DFT results

With HSE06 ΔSCF on r²SCAN geometries, we obtain for a metal with a share of the trapped electrons at an O vacancy holding one H (charge -1; with two electrons trapped on metals) in InGaZnO4 quenched into the amorphous state at 270 K ps⁻¹ (remark: not checked against measurements; a learned potential made the glass; without the cell's charged background, about 0.2 eV higher per unit of positive charge; most sites may ionize in a larger cell; some sites aren't minima in HSE06; most sites include a lasting rearrangement of the glass; most sites are probably less stable than at charge +1) an average In 3d chemical shift at 28 indium sites from the mean indium binding energy in the defect-free film of -0.41 eV, a minimum In 3d core-level binding-energy shift over 28 In sites (relative to the In mean in the defect-free film) of -1.20 eV, an E_b(In 3d, highest of 28 In sites) − E_b(In 3d, defect-free film mean) of 0.46 eV, a mean shift in In 3d core-electron binding energy (ΔCEBE) across the 10 sites whose first coordination shell is 3 O, measured from the In average in the defect-free film of -0.36 eV, a mean shift in In 3d core-electron binding energy (ΔCEBE) across the 9 sites whose first coordination shell is 4 O, measured from the In average in the defect-free film of -0.47 eV and a mean shift in In 3d core-electron binding energy (ΔCEBE) across the 7 sites whose first coordination shell is 5 O, measured from the In average in the defect-free film of -0.55 eV.
With r²SCAN ΔSCF, we obtain for an In atom (neighbours O at 2.13, 2.16, 2.19, 2.21 and 2.28 Å; H at 1.97 Å; nearest metal In at 3.23 Å; 1.97 Å from the defect) at an O vacancy holding one H (charge +1; as H on metal; the missing O was bonded to 4 In; nearest metals In at 2.2 Å, In at 2.3 Å, In at 2.3 Å, In at 2.4 Å and In at 3.6 Å) in amorphous indium-gallium oxide (3:1 In:Ga) (remark: not checked against measurements; a learned potential made the glass; without the cell's charged background, about 0.2 eV higher per unit of positive charge) an In 3d core-level shift (CLS) from the mean In binding energy in the pristine film of 0.26 eV.
With LAK ΔSCF on r²SCAN geometries, we obtain for an In atom (with a share of the trapped electrons; neighbours O at 2.18, 2.25, 2.26, 2.36 and 2.43 Å; nearest metal Zn at 2.84 Å; 1.83 Å from the defect) at an O vacancy (charge 0; the missing O was bonded to 1 In and 2 Zn; nearest metals Zn at 1.7 Å, Zn at 1.8 Å, In at 1.8 Å, In at 3.2 Å and Ga at 3.5 Å) in a-InGaZnO (In:Ga:Zn = 3:1:2) (remark: not checked against measurements; a learned potential made the glass) an In 3d core-level shift (CLS) from the mean In binding energy in the pristine film of 0.03 eV.
Calculations on an In atom (with a share of the trapped electrons; neighbours O at 2.09, 2.24, 2.32, 2.36 and 2.43 Å; nearest metal Ga at 2.66 Å; 1.85 Å from the defect) at an O vacancy (charge 0; the missing O was bonded to 2 In and 2 Ga; nearest metals Ga at 1.6 Å, In at 1.8 Å, In at 2.5 Å, Ga at 2.8 Å and Zn at 2.9 Å) in a-InGaZnO (In:Ga:Zn = 2:3:1) with HSE06 ΔSCF on r²SCAN geometries (remark: not checked against measurements; a learned potential made the glass) yield an In 3d core-level shift (CLS) from the mean In binding energy in the pristine film of -0.13 eV.
Calculations on an In atom (neighbours O at 2.10, 2.10, 2.11, 2.14 and 2.28 Å; nearest metal In at 3.11 Å; 2.84 Å from the defect) at an O vacancy (charge +2; the missing O was bonded to 2 In and 1 Zn; nearest metals Zn at 2.3 Å, In at 2.3 Å, In at 2.8 Å, In at 3.1 Å and In at 3.2 Å) in a-InGaZnO (In:Ga:Zn = 2:1:3) with LAK ΔSCF on r²SCAN geometries (remark: not checked against measurements; a learned potential made the glass; without the cell's charged background, about 0.2 eV higher per unit of positive charge) yield an In 3d core-level shift (CLS) from the mean In binding energy in the pristine film of 0.34 eV.
Calculations on an In atom (with a share of the trapped electrons; neighbours O at 2.14, 2.16, 2.17 and 2.22 Å; nearest metal In at 2.93 Å; 1.98 Å from the defect) at an O vacancy (charge 0; the missing O was bonded to 2 In and 1 Zn; nearest metals In at 2.0 Å, In at 2.1 Å, Zn at 2.6 Å, Zn at 2.8 Å and Zn at 3.4 Å) in amorphous In-Zn oxide (In:Zn = 1:3) with LAK ΔSCF on r²SCAN geometries (remark: not checked against measurements; a learned potential made the glass; it may ionize in a larger cell) yield an In 3d core-level shift (CLS) from the mean In binding energy in the pristine film of -0.56 eV.
With r²SCAN ΔSCF, we obtain for N on P's site next to a vacancy of P in zinc-blende InP (F-43m) (charge +3, atom: In with 1 N at 2.16 Å, 2 P at 2.53 Å and 1 In at 3.40 Å, 2.2 Å from the defect) (remark: such values missed their lab check, which had only other elements; one k-point can split like atoms by about 0.3 eV) a ΔE_B(In 3d) relative to the perfect crystal of 1.38 eV, an initial-state component of the indium 3d XPS chemical shift, referenced to the defect-free host of 1.31 eV and a final-state contribution to the In 3d core-level shift relative to the perfect crystal of 0.07 eV.
With r²SCAN ΔSCF, we obtain for an In atom (neighbours O at 2.14, 2.14, 2.15, 2.20, 2.29 and 2.31 Å; nearest metal Zn at 2.98 Å; 2.65 Å from the defect) at interstitial H (charge +1; as a hydroxyl; nearest metals Zn at 2.4 Å, In at 2.5 Å, In at 2.6 Å, In at 2.7 Å and Zn at 2.8 Å) in amorphous indium-zinc oxide (2:1 In:Zn) (remark: not checked against measurements; a learned potential made the glass; without the cell's charged background, about 0.2 eV higher per unit of positive charge) an In 3d core-level shift (CLS) from the mean In binding energy in the pristine film of 0.10 eV.
Calculations on an In atom (with a share of the trapped electrons; neighbours O at 2.06, 2.13, 2.19 and 2.29 Å; nearest metal In at 2.93 Å; 2.93 Å from the defect) at interstitial H (charge -1; as a hydroxyl; nearest metals In at 2.4 Å, In at 2.6 Å, In at 2.6 Å, In at 2.9 Å and In at 2.9 Å) in amorphous In2O3 with r²SCAN ΔSCF (remark: not checked against measurements; a learned potential made the glass; it may ionize in a larger cell; metals trap two of the electrons, and in HSE06 such forms are almost never as stable as charge +1; includes a lasting rearrangement of the glass; without the cell's charged background, about 0.2 eV higher per unit of positive charge) yield an In 3d core-level shift (CLS) from the mean In binding energy in the pristine film of -0.27 eV.
Calculations on an In atom (with a share of the trapped electrons; neighbours O at 2.10, 2.14 and 2.22 Å; nearest metal In at 2.98 Å; 3.08 Å from the defect) at interstitial H (charge -1; as a hydroxyl; nearest metals In at 2.6 Å, In at 2.6 Å, In at 2.6 Å, Ga at 2.7 Å and Zn at 2.9 Å) in a-InGaZnO (In:Ga:Zn = 5:1:6) with r²SCAN ΔSCF (remark: not checked against measurements; a learned potential made the glass; it may ionize in a larger cell; metals trap two of the electrons, and in HSE06 such forms are almost never as stable as charge +1; includes a lasting rearrangement of the glass; without the cell's charged background, about 0.2 eV higher per unit of positive charge) yield an In 3d core-level shift (CLS) from the mean In binding energy in the pristine film of -0.65 eV.
Calculations on an In atom (bonded to 4 O at 2.12 to 2.18 Å and 1 N at 2.14 Å; bonded to the added N; 0.9 Å into the amorphous InGaZnO4 from the interface) at an O vacancy with added NH (charge 0; 1.6 Å into the amorphous InGaZnO4 from the interface) in a stack of a-SiO2-coated a-InGaZnO4 with r²SCAN ΔSCF on HSE06 geometries (remark: atoms' shifts narrowly missed their lab check; one small model of the interface) yield an In 3d CLS vs. the same atom with the defect absent of -0.15 eV.
Calculations on an In atom (with a share of the trapped electrons; neighbours O at 2.16, 2.26, 2.27, 2.29 and 2.29 Å; nearest metal Zn at 3.13 Å; 1.96 Å from the defect) at an O vacancy (charge 0; the missing O was bonded to 3 In; nearest metals In at 2.0 Å, In at 2.3 Å, In at 2.6 Å, Zn at 3.2 Å and Zn at 3.3 Å) in amorphous indium-zinc oxide (1:1 In:Zn) with r²SCAN ΔSCF (remark: not checked against measurements; a learned potential made the glass; it may ionize in a larger cell) yield an In 3d core-level shift (CLS) from the mean In binding energy in the pristine film of -0.58 eV.
Calculations on an In atom (neighbours O at 2.01, 2.04, 2.09 and 2.19 Å; nearest metal In at 3.25 Å; 2.42 Å from the defect) at an O vacancy (charge +2; the missing O was bonded to 3 In; nearest metals In at 2.3 Å, In at 2.4 Å, In at 2.4 Å, In at 3.2 Å and In at 3.5 Å) in amorphous indium-zinc oxide (5:1 In:Zn) with HSE06 ΔSCF on r²SCAN geometries (remark: not checked against measurements; a learned potential made the glass; without the cell's charged background, about 0.2 eV higher per unit of positive charge) yield an In 3d core-level shift (CLS) from the mean In binding energy in the pristine film of 0.61 eV.
With HSE06 ΔSCF, we obtain for an In atom (bonded to 5 O at 2.00 to 2.28 Å; 3.6 Å from the defect's centre; 2.9 Å into the amorphous In3GaZn2O8 from the interface) at N on O's site with added H (charge +5; spin moment 1 μB; 1.8 Å into the amorphous In3GaZn2O8 from the interface) in a stack of a-HfO2-coated a-In3GaZn2O8 (remark: atoms' shifts narrowly missed their lab check; one small model of the interface; the mean of any spin-split line; includes a wider rearrangement of the stack; atoms move off their sites) an E_B − ⟨E_B⟩ for In 3d (average taken inside the amorphous In3GaZn2O8 without the defect) of 0.71 eV.
Calculations on the nearest metal to an H on metal at interstitial H (charge -1) in amorphous indium-gallium oxide (1:1 In:Ga) with LAK ΔSCF on r²SCAN geometries (remark: not checked against measurements; a learned potential made the glass; without the cell's charged background, about 0.2 eV higher per unit of positive charge; some sites include a lasting rearrangement of the glass; most sites probably have a lower form) yield a minimum In 3d core-level binding-energy shift over 12 In sites (relative to the In mean in the defect-free film) of -0.80 eV, an E_b(In 3d, highest of 12 In sites) − E_b(In 3d, defect-free film mean) of 0.34 eV, an average In 3d BE shift for the 4 sites with 4 O and 1 H nearest neighbors (vs. the In mean in the defect-free film) of -0.13 eV and an average In 3d BE shift for the 6 sites with 5 O and 1 H nearest neighbors (vs. the In mean in the defect-free film) of -0.45 eV.
With LAK ΔSCF on r²SCAN geometries, we obtain for an In atom (with a share of the trapped electrons; neighbours O at 2.15, 2.28, 2.38 and 2.41 Å; nearest metal In at 3.02 Å; 3.02 Å from the defect) at interstitial H (charge -1; as a hydroxyl; nearest metals In at 2.8 Å, In at 2.8 Å, In at 3.0 Å, In at 3.0 Å and In at 3.2 Å) in amorphous indium-gallium oxide (2:1 In:Ga) (remark: not checked against measurements; a learned potential made the glass; metals trap two of the electrons, and in HSE06 such forms are almost never as stable as charge +1; includes a lasting rearrangement of the glass; without the cell's charged background, about 0.2 eV higher per unit of positive charge) an In 3d core-level shift (CLS) from the mean In binding energy in the pristine film of -0.35 eV.
With HSE06 ΔSCF on r²SCAN geometries, we obtain for In at the Sn position neighboring Y at the Sn position in alpha-tin monoxide (charge 0, atom: In with 4 O at 2.33 to 2.36 Å, part of the defect) (remark: such values missed their lab check, which had only other elements) an In 3d binding energy minus that of indium substituting for tin in charge state -1 of 0.39 eV.
With HSE06 ΔSCF, we obtain for an In atom (bonded to 3 O at 2.11 to 2.25 Å and 1 Ga at 2.64 Å; 3.3 Å from the defect's centre; 6.2 Å into the amorphous InGaZnO4 from the other interface) at an O vacancy with added 2 H (charge +2; 5.1 Å into the amorphous InGaZnO4 from the interface) in a stack of a-HfO2-coated a-InGaZnO4 (remark: atoms' shifts narrowly missed their lab check; one small model of the interface; includes a wider rearrangement of the stack; the passivant doesn't stay bonded at the defect) an In 3d CLS vs. the same atom with the defect absent of 0.41 eV.